First-principles data

r2SCAN+D3(BJ) gives InGeTe3 [P-31m] (remark: doubtful) a mh* (harmonic average over directions) of 0.295 m0.

rMGGAC predicts that BeHg2PbS4 [P-42m] (remark: doubtful) has a mh* (harmonic average over directions) of 0.614 m0.

r2SCAN meta-GGA predicts that Sr3SiS [Imma] has a mh* (harmonic average over directions) of 1.304 m0, a Hill-averaged shear modulus GH of 14.75 GPa, an E_Hill of 38.65 GPa, a Poisson's ratio (Hill) of 0.310, a longitudinal wave velocity of the polycrystalline aggregate of 4.140 km s⁻¹ and an isotropic aggregate VS of 2.171 km s⁻¹.

DFT-LDA gives hexagonal La2O3 [P-3m1] (remark: doubtful) a mh* (harmonic average over directions) of 1.538 m0.

mTASK predicts that ordered Na0.5Li0.5In0.5Ga0.5S2 [I-4] has a mh* (harmonic average over directions) of 1.157 m0.

rMGGAC gives GaAlSe3 [Cmc2_1] a mh* (harmonic average over directions) of 0.779 m0.

r2SCAN+rVV10 predicts that HfGeO4 [P2_12_12] has a mh* (harmonic average over directions) of 1.588 m0.

DFT-LDA predicts that NaGeP [P6_3mc] has a mh* (harmonic average over directions) of 0.407 m0.

r2SCAN meta-GGA predicts that CsRb2Ag3AsP [R3m] (remark: doubtful) has a mh* (harmonic average over directions) of 0.899 m0.

DFT (PBEsol) predicts that Mg4Te3SO16 [P-43m] (remark: doubtful) has a mh* (harmonic average over directions) of 4.036 m0.

rSCAN gives In3GaAl2P6 [C222] a mh* (harmonic average over directions) of 0.256 m0.

DFT-LDA gives RbICl6 [R-3m] a mh* (harmonic average over directions) of 0.319 m0.

r2SCAN+rVV10 predicts that CsIBrF [I4/mmm] (remark: doubtful) has a mh* (harmonic average over directions) of 1.606 m0.

r2SCAN meta-GGA gives Mg2GeO4 [R-3] (remark: doubtful) a mh* (harmonic average over directions) of 4.025 m0.

WC gives ordered Hg0.5Zn0.5S0.75Se0.25 [Cm] a mh* (harmonic average over directions) of 0.173 m0.

r2SCAN meta-GGA predicts that K2AuAgO4 [Amm2] (remark: doubtful) has a mh* (harmonic average over directions) of 2.607 m0.